First-principles data

Task: estimate the r²SCAN result for Ru in Fm-3m, No. 225 (shear plane (111), shear direction [1-10], remaining stresses zero).
Answer: separation of the neighboring ruthenium atoms pulled apart most when sheared to 0% strain 2.676 Å, separation of the neighboring ruthenium atoms pulled apart most when sheared to 1.4% strain 2.690 Å, separation of the neighboring ruthenium atoms pulled apart most when sheared to 3.5% strain 2.713 Å and separation of the neighboring ruthenium atoms pulled apart most when sheared to 7% strain 2.753 Å